Computed values

We ran HSE06 on a carbon substitutional on silicon next to a carbon substitutional on silicon in alpha-quartz silica (lowest-energy configuration for each charge state) (remark: depends on the cell's size; the pair may not be bound; the supercell may bias an open shell's anisotropy; not checked against measurements) and found that its CTL (+1/0) referenced to the valence band edge, cell volume changed hydrostatically by -1.5% is 2.714 eV, its CTL (+1/0) referenced to the valence band edge, cell volume changed hydrostatically by +1.5% is 2.952 eV, its (+1/0) charge transition level above the VBM at -2% biaxial strain in the (001) plane is 2.626 eV, its (+1/0) charge transition level above the VBM at -1% strain under uniaxial stress along [100], most favorable defect orientation is 2.796 eV and its (+1/0) charge transition level above the VBM at +1% strain under uniaxial stress along [100], most favorable defect orientation is 2.904 eV. We ran HSE06 on the oxygen interstitial next to a titanium substitutional on silicon in 4H-silicon carbide (lowest-energy configuration for each charge state) (remark: not checked against measurements) and found that its CTL (+1/0) referenced to the valence band edge, cell volume changed hydrostatically by -1.5% is 0.141 eV, its CTL (+1/0) referenced to the valence band edge, cell volume changed hydrostatically by +1.5% is 0.111 eV, its (+1/0) charge transition level above the VBM at +2% biaxial strain in the (001) plane is 0.591 eV, its (+1/0) charge transition level above the VBM at -1% strain under uniaxial stress along [100], most favorable defect orientation is 0.014 eV and its (+1/0) charge transition level above the VBM at +1% strain under uniaxial stress along [100], most favorable defect orientation is 0.235 eV. We ran HSE06 on a lithium substitutional on aluminum next to a calcium substitutional on aluminum in wurtzite aluminum nitride (P6_3mc) (lowest-energy configuration for each charge state) (remark: the pair may not be bound; its two charges lie on unlike sites or axes; not checked against measurements) and found that its CTL (-2/-3) referenced to the valence band edge, cell volume changed hydrostatically by -1.5% is 2.639 eV, its CTL (-2/-3) referenced to the valence band edge, cell volume changed hydrostatically by +1.5% is 2.606 eV, its (-2/-3) charge transition level above the VBM at -2% biaxial strain in the (001) plane is 2.825 eV, its (-2/-3) charge transition level above the VBM at +2% biaxial strain in the (001) plane is 2.392 eV, its (-2/-3) charge transition level above the VBM at -1% strain under uniaxial stress along [100], most favorable defect orientation is 2.669 eV and its (-2/-3) charge transition level above the VBM at +1% strain under uniaxial stress along [100], most favorable defect orientation is 2.581 eV. We ran HSE06 on a nickel substitutional on aluminum in zinc-blende aluminum arsenide (lowest-energy configuration for each charge state) (remark: not checked against measurements) and found that its CTL (-1/-2) referenced to the valence band edge, cell volume changed hydrostatically by -1.5% is 1.938 eV, its CTL (-1/-2) referenced to the valence band edge, cell volume changed hydrostatically by +1.5% is 1.932 eV, its thermodynamic transition level -1/-2 above the valence band edge for -2% biaxial strain on (001), in the most stable defect orientation is 1.876 eV, its thermodynamic transition level -1/-2 above the valence band edge for +2% biaxial strain on (001), in the most stable defect orientation is 1.808 eV, its (-1/-2) charge transition level above the VBM at -1% strain under uniaxial stress along [110], most favorable defect orientation is 1.878 eV and its (-1/-2) charge transition level above the VBM at +1% strain under uniaxial stress along [110], most favorable defect orientation is 1.922 eV. We ran HSE06 on an iron substitutional on aluminum in rhombohedral lanthanum aluminate (lowest-energy configuration for each charge state) (remark: rough, as the host's stress is far from linear; the supercell may bias an open shell's anisotropy; a doubtful electronic state; not checked against measurements) and found that its CTL (0/-1) referenced to the valence band edge, cell volume changed hydrostatically by -1.5% is 3.779 eV, its CTL (0/-1) referenced to the valence band edge, cell volume changed hydrostatically by +1.5% is 3.618 eV, its (0/-1) charge transition level above the VBM at +2% biaxial strain in the (001) plane is 3.338 eV, its (0/-1) charge transition level above the VBM at -1% strain under uniaxial stress along [100], most favorable defect orientation is 3.625 eV and its (0/-1) charge transition level above the VBM at +1% strain under uniaxial stress along [100], most favorable defect orientation is 3.635 eV. We ran HSE06 on a silicon substitutional on hafnium next to a scandium substitutional on hafnium in monoclinic hafnium oxide (lowest-energy configuration for each charge state) (remark: the supercell may bias an open shell's anisotropy; not checked against measurements) and found that its CTL (-1/-2) referenced to the valence band edge, cell volume changed hydrostatically by -1.5% is 4.933 eV, its CTL (-1/-2) referenced to the valence band edge, cell volume changed hydrostatically by +1.5% is 4.764 eV, its (-1/-2) charge transition level above the VBM at -2% biaxial strain in the (001) plane is 5.157 eV, its (-1/-2) charge transition level above the VBM at +2% biaxial strain in the (001) plane is 4.637 eV, its Fermi level above E_V at which the stable charge state changes between -1 and -2, at -1% strain under uniaxial stress along [100] is 4.875 eV and its Fermi level above E_V at which the stable charge state changes between -1 and -2, at +1% strain under uniaxial stress along [100] is 4.808 eV. We ran HSE06 on a magnesium substitutional on gallium next to a cadmium substitutional on gallium in 3C-gallium phosphide (lowest-energy configuration for each charge state) (remark: a doubtful electronic state; not checked against measurements) and found that its CTL (0/-1) referenced to the valence band edge, cell volume changed hydrostatically by -1.5% is 0.025 eV, its CTL (0/-1) referenced to the valence band edge, cell volume changed hydrostatically by +1.5% is 0.019 eV, its thermodynamic transition level 0/-1 above the valence band edge for -2% biaxial strain on (001), in the most stable defect orientation is 0.015 eV, its (0/-1) charge transition level above the VBM at -1% strain under uniaxial stress along [110], most favorable defect orientation is 0.014 eV and its (0/-1) charge transition level above the VBM at +1% strain under uniaxial stress along [110], most favorable defect orientation is 0.008 eV. We ran HSE06 on a calcium substitutional on gallium next to a carbon substitutional on oxygen in monoclinic gallium oxide (lowest-energy configuration for each charge state) (remark: the pair may not be bound; the supercell may bias an open shell's anisotropy; its two charges lie on unlike sites or axes; not checked against measurements) and found that its CTL (0/-2) referenced to the valence band edge, cell volume changed hydrostatically by -1.5% is 3.737 eV, its CTL (0/-2) referenced to the valence band edge, cell volume changed hydrostatically by +1.5% is 3.594 eV, its (0/-2) charge transition level above the VBM at -2% biaxial strain in the (001) plane is 3.838 eV, its (0/-2) charge transition level above the VBM at +2% biaxial strain in the (001) plane is 3.377 eV, its Fermi level above E_V at which the stable charge state changes between 0 and -2, at -1% strain under uniaxial stress along [100] is 3.710 eV and its Fermi level above E_V at which the stable charge state changes between 0 and -2, at +1% strain under uniaxial stress along [100] is 3.614 eV.